DFT results

Task: estimate the HSE result for the (010) surface of Sr2GeO4 (space group Fddd) (5.2 Å film).
Answer: computed energy gap 4.2 eV

Task: estimate the GGA-PBEsol result for the (10-10) surface of Ge2Si (space group P-3m1) (13.7 Å film, hydrogen-capped).
Answer: computed energy gap 0.8 eV